Simulation summary

1. Sn2SiS4 in P21/m: r2SCAN+rVV10 shifted to the HSE06 gap refractive index extrapolated to infinite wavelength 2.82, ε_inf 7.93, refractive index at 589 nm 3.15, static electronic birefringence 0.128, birefringence (λ = 589 nm) 0.267, energy at which direct absorption first reaches 1 per micrometre 2.50 eV
2. BCs3F6 in Cmc2_1, orthorhombic: r2SCAN shifted to the HSE06 gap refractive index extrapolated to infinite wavelength 1.41, ε_inf 1.99, refractive index at 589 nm 1.42, static electronic birefringence 0.004, birefringence (λ = 589 nm) 0.004, νd 81
3. C14H14O3P2S in P-1, triclinic: r2SCAN+rVV10 shifted to the HSE06 gap refractive index extrapolated to infinite wavelength 1.77, ε_inf 3.14, refractive index at 589 nm 1.81, static electronic birefringence 0.183, birefringence (λ = 589 nm) 0.204, νd 27
4. MnOSe in Pnma, orthorhombic: r2SCAN+rVV10 shifted to the HSE06 gap refractive index extrapolated to infinite wavelength 3.39, ε_inf 11.5, refractive index at 589 nm 4.52, static electronic birefringence 0.926, birefringence (λ = 589 nm) 2.142, energy at which direct absorption first reaches 1 per micrometre 1.58 eV